Computed values

At the HSE06+D3(BJ) level, the V_S + 2H defect close to the a-HfO2/1L-MoS2 interface (d = 1.5 Å from interface 1 into ML MoS2) (remark: one site in one model; the passivant doesn't stay bonded at the defect; a broken-symmetry spin state; its depth differs with its charge; this method missed its lab check) shows a transition level above valence band of monolayer MoS2 (+1/0) of 1.79 eV.

At the r²SCAN+rVV10 level, an O vacancy near the a-Al2O3/monolayer-MoS2 interface (2.1 Å deep in the a-Al2O3 layer measured from interface 1, bonded to 3 Al) (remark: one site in one model; a metastable level in HSE06; not converged with the cell's size; the same calculation in HSE06 missed its lab check) shows a transition level above valence band of monolayer MoS2 (+1/0) of 1.42 eV.

According to HSE06+D3(BJ), an O dangling bond (one Si back-bond) near the a-SiO2/1L-MoS2 interface (d_int = 3.4 Å (in a-SiO2, from interface #2)) (remark: one site in one model; this method missed its lab check) has a transition level above valence band of monolayer MoS2 (0/-1) of 0.86 eV.